Calculated properties

Formula; System; Theory; Remark; Result
a-SiO2 (4.1 OH/nm²); "reaction O-H* + Mo(C6H6)2 → O-Mo(C6H6)(C6H6·H)* at a full inhibitor layer of bis(dimethylamino)dimethylsilane (bound by SiMe2(NMe2)2 + H* → SiC4H12N* + C2H7N; 2.1 per nm²), less one molecule per cell,, 1.45 nm² cell, gas at 10 Pa"; transition-state theory on optB88-vdW//r²SCAN+rVV10; "not checked against measurements; a spectator ligand has slipped on or left its metal; a structure isn't fully relaxed; one patch of a glass that a learned potential made; the reference layer relaxed to a lower form; the slab has a lower form; with estimated vibrations"; log₁₀ of the forward reaction rate per surface site (s⁻¹) at 250 °C, back reaction ignored -8.7
pristine TiN(100); "reaction [C5H4N]* + MoCl5 → Cl* + [C5H4N]MoCl4* at a full inhibitor layer of pyridine (bound by pyridine → C5H4N* + ½ H2; 4.5 per nm²), less one molecule per cell,, 1.78 nm² cell, gas at 10 Pa"; transition-state theory on optB88-vdW//r²SCAN+rVV10; "not checked against measurements; with estimated vibrations"; log₁₀ of the forward reaction rate per surface site (s⁻¹) at 400 °C, back reaction ignored 4.0
clean Mo(110) surface; "reaction MoO2Cl2 → MoO2Cl* + Cl* at a full inhibitor layer of butanoic acid (bound by nPrCOOH → C4H7O* + O* + ½ H2; 3.9 per nm²), less one molecule per cell,, 1.54 nm² cell, gas at 10 Pa"; transition-state theory on optB88-vdW//r²SCAN+rVV10; "not checked against measurements; with estimated vibrations"; log₁₀ of the forward reaction rate per surface site (s⁻¹) at 400 °C, back reaction ignored 4.2
a-Al2O3 (7.2 OH/nm²); reaction O-H* + IMe → O* and (IMe·H)* (IMe = 1,3-dimethylimidazol-2-ylidene), 1.11 nm² cell, gas at 10 Pa; transition-state theory on r²SCAN+rVV10; "this method missed its lab check on sticking probabilities; no saddle was found; one patch of a glass that a learned potential made; the slab has a lower form"; log₁₀ of the forward reaction rate per surface site (s⁻¹) at 250 °C, back reaction ignored 4.4
clean W(110) surface; "reaction AlMe3 → AlMe2* + Me* (AlMe3 = trimethylaluminium) at a full inhibitor layer of aniline (bound by aniline → C6H6N* + ½ H2; 2.0 per nm²), 1.48 nm² cell, gas at 10 Pa"; transition-state theory on optB88-vdW//r²SCAN+rVV10; "not checked against measurements; with estimated vibrations"; log₁₀ of the forward reaction rate per surface site (s⁻¹) at 250 °C, back reaction ignored 4.4
bare amorphous HfO2 surface; reaction MoO2Cl2 → MoO2Cl* + Cl*, 1.19 nm² cell, gas at 10 Pa; transition-state theory on HSE06-D3(BJ)//r²SCAN+rVV10; "r2SCAN+rVV10 missed its lab check on sticking probabilities; no saddle was found; one patch of a glass that a learned potential made; the path is probably at a poor site"; log₁₀ of the forward reaction rate per surface site (s⁻¹) at 250 °C, back reaction ignored 4.2